Computed values

Formula & System & Method & Remark & Principal ¹⁷O hyperfine value (smallest in size) [MHz] & Principal ¹⁷O hyperfine value (middle in size) [MHz] & Principal ¹⁷O hyperfine value (largest in size) [MHz] & Core-polarization part of the isotropic ¹⁷O hyperfine coupling [MHz] \\
\hline
monoclinic HfO$_{2}$ & complex of a N interstitial defect and Nb substituting for Hf (N$_{\mathrm{i}}$–Nb$_{\mathrm{Hf}}$), charge +1, spin 1/2, about C1 symmetry, nucleus: O with 1 N at 1.33 Å, 1 Nb at 2.03 Å and 2 Hf at 2.52 to 2.75 Å, part of the defect, 1.33 Å from the atom with the most spin & HSE & this charge is never the stable one & 26.0 & 33.0 & -156 & 53.1 \\